Formula & Symmetry & Theory & Result \\
\hline
SrPt2B & P6222 & DFT-r2SCAN & net magnetization 0.00 μB per atom \\
CaLa3Si4 & Amm2 & DFT-PBEsol & square-wire resistivity ρ (w = 8 nm, T = 300 K) 92.7 μΩ-cm \\